Task: estimate the DFT-r2SCAN result for AgY2S (R-3m, no. 166).
Answer: ρ_calc 5.55 g/cm³, E_hull (compound itself excluded from the hull) 90 meV/atom, cohesive energy (E_coh) 4.72 eV atom⁻¹ and total DOS at the Fermi energy 0.61 per eV per atom

Q: What does DFT-r2SCAN give for a (112) slab of NiScP (Pnma, no. 62) (no spin)?
A: The vacuum work function is 3.9 eV.

Q: What does DFT-r2SCAN give for Ho3Sr2Se6 (C2/m, no. 12)?
A: The electron–phonon coupling constant times mean square phonon energy in r2SCAN is 48 meV² and the logarithmic average phonon frequency ω_log in r2SCAN is 13.8 meV.

Q: What does DD-r2SCANH with spin-orbit coupling give for AlRb6Sb3 (P2_1/m, no. 11)?
A: The calculated E_g is 1.4 eV.

Task: estimate the DFT-r2SCAN result for BiScCa (P4/nmm, no. 129).
Answer: ρ_calc 5.66 g/cm³, E_hull (compound itself excluded from the hull) 39 meV/atom, cohesive energy (E_coh) 3.58 eV atom⁻¹ and total DOS at the Fermi energy 0.70 per eV per atom

Task: estimate the r2SCAN+rVV10 result for Bi3Ba (Pm-3m, no. 221).
Answer: atomic volume 33 Å³/atom

Q: What does r2SCAN+rVV10 give for Zn2Au4Pa3 (C2/m, no. 12)?
A: The maximum magnetic moment on an individual atom is 0.87 Bohr magnetons, the magnetization is 0.00 T, the magnitude of the spin polarization at the Fermi level is 0.00 % and the E(lowest non-FM order) − E(FM) is -7 meV per magnetic atom.

Task: estimate the r2SCAN+rVV10 result for ZnLuCsTe3 (Cmcm, no. 63).
Answer: K_0 24 GPa

Q: What does DFT-HSE06 give for Ca2BiF (P21/c)?
A: The calculated direct band gap is 1.52 eV and the calculated fundamental gap including spin–orbit effects is 1.09 eV.

Task: estimate the DFT-r2SCAN result for V3Sc2O8 (Cmc2_1, no. 36).
Answer: K_0 170 GPa

Q: What does rev-vdW-DF2 give for SnGaSr (P6_3/mmc, no. 194)?
A: The total magnetic moment per atom is 0.0 μB/atom.

Task: estimate the r2SCAN+rVV10 with independent particles and HSE06's gap, where absorption reaches 1 per μm result for InBa2SbSe5 (Cmc2_1, no. 36) (remark: by direct transitions alone, 0.73 eV above the indirect gap).
Answer: E(α = 1 μm⁻¹) 2.21 eV

Task: estimate the PBE0 result for LaPbCsF6 (P3, no. 143).
Answer: electronic contribution to the dielectric constant 2.67, frequency of the lowest-lying optic mode at the zone centre 36 cm^-1 and maximum phonon frequency ω_max at Γ (with NAC) 392 cm^-1

Q: What does derived from AMSET without the carriers' screening of phonons (r2SCAN's bands fitted to HSE06's, with spin-orbit coupling), and from the phonons' Boltzmann equation (r2SCAN+rVV10) give for Be4Te3Se (P-4m2)?
A: The p-type zT_max at 600 K with κ_lat extrapolated from 300 K is 0.037.

Q: What does linear response in r2SCAN give for Rh3LaB2 (P6/mmm, no. 191) (spin-orbit: if heavy)?
A: The r2SCAN e-ph coupling parameter λ (incl. SOC correction, if any) is 0.83.

Task: estimate the DFT-r2SCAN result for Sn2La (Cmmm, no. 65).
Answer: total magnetic moment per atom 0.0 μB/atom